Calculations on the (0 1 0) face of Cu3AlIn2O6 (space group C2/m, No. 12) (14.2 Å thick film) with PBEsol yield an electron affinity (EA) of 3.8 eV.